compound & case & functional & mean Born effective charge of Mg [e] & mean Born effective charge of Hf [e] & mean Born effective charge of Zr [e] & mean Born effective charge of O [e] \\
\hline
polar orthorhombic (Pca21) Hf0.5Zr0.5O2 with Mg on 6.25% of the cation sites and compensating vacancies on 3.12% of the O sites & (111) film at 0% biaxial strain, one quasi-random Hf15Zr15Mg2O62 cell & r2SCAN+rVV10 & 2.28 & 5.17 & 5.28 & -2.60 \\